When aqueous [MoO2(C3H5O3)(OH)(H2O)] (distorted octahedral, singlet, ligand bound by 1 alcohol O and 1 carboxyl O, protonated at carboxyl O; ligand, in any protonation state: L-lactate) is calculated with ωB97M-V/SMD//B3LYP-D4 with no outer waters, the Wiberg bond order from Mo to the ligand's alcohol O is 0.71, the Wiberg bond order between molybdenum and the coordinated carboxyl oxygen is 0.18, the minimum Wiberg index of the Mo=O bonds is 1.69, the largest Wiberg bond order between Mo and an oxo ligand is 1.71, the Wiberg bond order of the Mo–hydroxide bond is 0.75 and the Mo–O(water) Wiberg bond order is 0.16.